rhombohedral Bi₂InSe₄ (bismuth indium selenide) [R3̄m, No. 166]
functional: PBEsol+SOC
electron-phonon resistivity at 300 K: 270 micro-ohm cm

NbNiAs2 [Pnma]
functional: DFT (r2SCAN)
electron-phonon resistivity at 300 K: 49 micro-ohm cm

rhombohedral Gd₂CCl [R3̄m, No. 166]
functional: DFT-PBEsol
electron-phonon resistivity at 300 K: 30 micro-ohm cm

C1b RhMnSb
functional: DFT-PBEsol
electron-phonon resistivity at 300 K: 25 micro-ohm cm

hexagonal intermetallic TbNiAl [P6̄2m, No. 189]
functional: DFT (r2SCAN)
electron-phonon resistivity at 300 K: 47 micro-ohm cm

cubic intermetallic Y₄PtGa₁₂ [Im3̄m, No. 229]
functional: PBEsol+SOC
electron-phonon resistivity at 300 K: 29 micro-ohm cm

MgNi3Si6 [R-3m]
functional: DFT (r2SCAN)
electron-phonon resistivity at 300 K: 10 micro-ohm cm

orthorhombic LaNi₄Si (lanthanum nickel silicide) [Cmmm, No. 65]
functional: DFT (r2SCAN)
electron-phonon resistivity at 300 K: 26 micro-ohm cm

YRu2Al2B [P4/mmm]
functional: DFT (r2SCAN)
electron-phonon resistivity at 300 K: 26 micro-ohm cm

L12-ordered Au₃Cu
functional: DFT (r2SCAN)
electron-phonon resistivity at 300 K: 5 micro-ohm cm
measured: resistivity 3.7 μΩ cm (298 K, ordered, phonon part only)

orthorhombic intermetallic Y₂Ni₂Sn [Immm, No. 71]
functional: PBEsol+SOC
electron-phonon resistivity at 300 K: 36 micro-ohm cm

orthorhombic YAlSi (yttrium aluminum silicide) [Cmcm, No. 63]
functional: DFT (r2SCAN)
electron-phonon resistivity at 300 K: 16 micro-ohm cm